Computed values

α-Al2O3 in R-3c, C on O's site next to interstitial H, charge +3
functional: r²SCAN
Bader charge of O (one atom 3.3 Å from the defect's centre): -1.68 e